Calculated properties

Calculations on Hf(OiPr)4 adsorbed on bare Cu(111) (intact molecule, surface coverage 0.67 nm^-2) with rev-vdW-DF2 yield a shortest bond from adsorbate Hf to surface Cu of 3.26 Å.